First-principles data

Within DD-RSH-CAM with spin-orbit coupling, CuLa2S4 (No. 14) is found to have a calculated DD-RSH-CAM minimum direct gap minus fundamental gap of 0.00 eV.
The (101) surface plane of GaIr2Sm2 (No. 71) was studied in r2SCAN meta-GGA, where its surface energy σ equals 1.34 J m-2.
Within r²SCAN+rVV10, V3Nb5S20 (No. 8) is found to have a cell volume per atom of 19.2 Å³ per atom.
NiCr2O4 (Imma) was studied in r²SCAN+U (remark: the magnetic order is undecided), where its saturation magnetization equals 0.00 T and its ferromagnetic stabilization energy relative to the lowest competing magnetic order equals -50 meV per magnetic atom. Experiment gives NiCr2O4 (spinel, Fd-3m) a saturation moment per atom of 0.0457 μB.
Interstitial H in Sc5Pd3 (P4/mmm) was studied in r2SCAN meta-GGA, where its binding energy of a single interstitial H atom equals 1.06 eV, its change in cell volume induced by one extra hydrogen atom equals 1.7 Å3 and its net spin moment change of the simulation cell after inserting one hydrogen atom equals -0.79 μ_B.
Ba2V5O9 (P4/mmm) was studied in GGA-PBEsol, where its volumetric mass density equals 6.32 g/cc, its decomposition energy ΔE_d (compound minus competing phases) equals -1 meV per atom and its D(E_F) equals 0.29 per eV per atom.
Interstitial H (H(i)) in hexagonal ZnTe (No. 186) was studied in the study of a defect in DD-RSH-CAM (with r²SCAN+rVV10's lattice and size correction), where its defect acceptor ionization energy E_A − E_V from DD-RSH-CAM equals 1.19 eV, its DD-RSH-CAM energy separation between the deepest defect level and the nearer of the VBM and CBM equals 1.19 eV, its H_i donor transition level below the CBM, calculated with DD-RSH-CAM equals 1.64 eV and its DD-RSH-CAM formation energy of H_i⁺ at the VBM referenced to H2 gas equals 1.44 eV.
AlTm2C (No. 194) was studied in r2SCAN meta-GGA, where its formation energy per atom equals -0.42 eV atom⁻¹.
In5Te (No. 8) was studied in r²SCAN+rVV10, where its degree of elongation of the equilibrium particle shape equals 1.08, its ECS flatness equals 1.08, its area fraction of the dominant facet family in the Wulff shape equals 57 %, its area-averaged γ of the equilibrium crystal shape (ECS) equals 0.377 J m-2, its formation energy of a 5 nm nanoparticle equals 0.010 eV atom⁻¹ and its ECS sphericity equals 0.86.
CuCoS4 (P21/c) was studied in r2SCAN meta-GGA, where its bulk modulus equals 99 GPa.
Heusler InZrNi2 was studied in r2SCAN meta-GGA, where its formation energy per atom equals -0.44 eV atom⁻¹.
Within r2SCAN meta-GGA, Zr4ON3 (No. 65) is found to have a cell volume per atom of 12.1 Å³ per atom.
Sr2RhCu (Amm2) was studied in r2SCAN meta-GGA, where its G equals 19 GPa and its Young's modulus equals 48 GPa.
Within r2SCAN meta-GGA, CdHgMg2S4 (No. 121) is found to have a total magnetic moment per atom of 0.00 μB/atom.
Within r²SCAN (on a learned potential's structures, which DFT didn't relax again where its forces were small, with any size correction from that potential's own relaxations), La2IrO6 (P21/c) is found to have a migration energy E_m of Cu_i along the easiest route of 1.884 eV.
Within GGA-PBEsol, In2Ti2N (No. 166) is found to have a volumetric mass density of 6.98 g/cc, a decomposition energy ΔE_d (compound minus competing phases) of 43 meV per atom and a D(E_F) of 0.57 per eV per atom.